First-principles data

At the PBEsol+DMFT level, a (11$\bar{2}$0)-oriented surface of Ta$_{2}$MoCrN$_{4}$ (P$\bar{6}$m2, No. 187) (4.2 Å film) shows a largest lasting moment of a d shell in the paramagnet of 1.005 μB, a largest instantaneous moment of a d shell of 2.122 μB and a mass enhancement of the quasiparticles of 1.363. According to PBEsol+DMFT, Hf$_{2}$Ta$_{3}$Mo$_{3}$C$_{8}$ (P1, No. 1) has a largest lasting moment of a d shell in the paramagnet of 0.085 μB and a largest instantaneous moment of a d shell of 1.729 μB.